DFT results

## methyl-terminated amorphous SiO₂ with residual OH (2.8 Si-CH₃ and 1.4 OH per nm²), a model of SiOCH, reaction O-H* + Ru(tmm)(CO)3 → O-Ru(CO)3(tmm·H)* (Ru(tmm)(CO)3 = tricarbonyl(trimethylenemethane)ruthenium) at a full inhibitor layer of butylphosphonic acid (bound by BuPO3H2 + OH* → PC4H10O3* + H2O; 0.7 per nm²), 10 Pa gas pressure, 1.45 nm² cell
transition-state theory on optB88-vdW//r2SCAN+rVV10 results
remark: not checked against measurements; one patch of a glass that a learned potential made; the slab may have a lower form; with estimated vibrations
Arrhenius E_a of the reaction from the adsorbed state at 250 °C: 1.40 eV
log10 of the forward rate constant from the adsorbed state (s⁻¹) at 250 °C: -0.4
log10 of the rate constant of the reverse reaction in s⁻¹ at 250 °C: 3.8
log10 of forward reaction events per site per second at 250 °C, disregarding the reverse reaction: -7.4